MgGeTeO6 (P312) by DFT-r2SCAN -> shear modulus 79 GPa, Young's modulus 199 GPa
Mn2Ni8Ga4AlSi (R-3m, No. 166) by DFT-r2SCAN -> largest atomic moment 3.72 μB, magnetisation 0.00 T, size of the spin polarisation at Fermi level 0.00 %, lead of parallel spins over the best other order -12 meV per magnetic atom